DFT results

With rigid-ion Morse (force field), we obtain for SrAl2ZrO6 (space group Imm2) (at 3 GPa) an atomic volume of 10.3 Å3/atom. Calculations on the nickel carbide Ni₃C (space group R3̄c, No. 167) with PW91 yield a DOS near E_F (about ±0.2 eV) of 0.672 states/eV per atom.